DFT results

When Hf(MeCp)2Me(OMe) adsorbed on bare β-Mo2N(001) (molecular adsorption, coverage 0.69 nm⁻²) is calculated with r2SCAN+rVV10 (remark: partly dissociated, with a bond stretched by over 18%; the surface is metastable, as it has a lower form), the largest change in Hf-O bond length on adsorption is 0.115 Å and the largest change in C-C bond length on adsorption is 0.113 Å.